Sn2NbS6 [C2/m] was studied in r2SCAN+D3(BJ)-ATM, where its energy of formation equals -0.75 eV/atom. Nb4TaSe2S2 [C2/m] was studied in PET-OMat-S (machine-learned potential), where its energy of formation equals -0.75 eV/atom. Within PET-MAD-S 1.6 (machine-learned potential), PtLa2Ba [R-3m] is found to have an energy of formation of -0.63 eV/atom. Ag3In2Sn2 [C2/m] was studied in GGA-PBEsol, where its energy of formation equals 0.01 eV/atom. Within GGA-PBEsol, NiCo2Nb [R-3m] is found to have an energy of formation of -0.27 eV/atom. Within r2SCAN+SOC, Pt4Zn3Au [Fmm2] is found to have an energy of formation of -0.32 eV/atom. LaNa2KI6 [R3] was studied in GGA-PBEsol, where its energy of formation equals -1.56 eV/atom. Ni4Pt5Co [P4/mmm] was studied in HSE (remark: doubtful), where its energy of formation equals -0.38 eV/atom. When GeO2 (phase not stated) is measured, the formation enthalpy is -580 kJ/mol (298 K). Within GGA-PBEsol, germania [Pna2_1] is found to have an energy of formation of -1.65 eV/atom. Rh2V [Pnma] was studied in HSE (remark: doubtful: it includes the strain energy of another functional's geometry), where its energy of formation equals -0.53 eV/atom. Within MS1, AgPbSeF [P4/nmm] (remark: doubtful: it includes the strain energy of another functional's geometry) is found to have an energy of formation of -0.97 eV/atom. ZrCu2Te3 [C2/m] was studied in r²SCAN (remark: doubtful: it includes the strain energy of another functional's geometry), where its energy of formation equals -0.60 eV/atom. Pd3Se4 [C2/m] was studied in SevenNet-0 (machine-learned potential), where its energy of formation equals -0.31 eV/atom. Ni2Y7TeSe [Imm2] was studied in r²SCAN, where its energy of formation equals -0.83 eV/atom. Within WC, Al4CdSbAs3Se [Pm] (remark: doubtful: it includes the strain energy of another functional's geometry) is found to have an energy of formation of -0.40 eV/atom. Within BLYP, BiSn4In10 [I4/m] (remark: doubtful: it relaxed to a cell whose proportions differ from the given one's by over 8%) is found to have an energy of formation of 0.01 eV/atom.